Computed values

PBE predicts that tetragonal ordered SrZr0.5Ti0.5O3 (P4/mmm) has an energy of mixing ΔE_mix (reference states: SrTiO3 and SrZrO3, both in space group Pm-3m) of 14.99 meV per atom.